DFT results

Substitutional Y on the Ti site in anatase titania (net spin 1 μB at charge 0 and 0 μB at charge -1) was studied in DD-r²SCAN (remark: the same atoms are lower as another defect; such values missed their lab check), where its classical (Franck-Condon) emission energy for radiative electron capture at charge 0 equals 1.21 eV.
Within HISS, the Sn–C complex (Sn_Hf–C_O) in baddeleyite-type hafnia (on the O site with 4 Hf neighbours at a mean 2.20 Å, net spin 1 μB at charge -1 and 0 μB at charge -2) (remark: one charge is never the lowest (negative U); the host also self-traps holes; such values missed their lab check) is found to have a vertical emission energy for radiative hole capture at charge state -2 of 2.67 eV and a vertical photoionisation energy for hole release from charge state -1 of 4.77 eV.
The vacancy–Ca complex (Vac_O–Ca_Ga) in beta-gallium(III) oxide [C2/m] (on the O site with 3 Ga neighbours at a mean 1.91 Å and the Ga site with 6 O neighbours at a mean 2.00 Å, net spin 1 μB at charge 0 and 0 μB at charge -1, in a metastable form at charge -1) was studied in r2SCAN meta-GGA (remark: one charge is never the lowest (negative U); the host also self-traps holes; such energies were too low in their lab check), where its vertical emission energy for radiative hole capture at charge state -1 equals 1.01 eV.